Simulation summary

monoclinic Nb6C5 (C2/m), phosphorus interstitial by DFT-r2SCAN → binding energy of one added P atom -1.43 eV, volume that one added P atom takes up 12.5 Å³, change of the cell's net moment with one P atom added 0.00 μB
rock-salt TiN, (100) facet by DFT-r2SCAN → adsorption energy of OH by r2SCAN -0.92 eV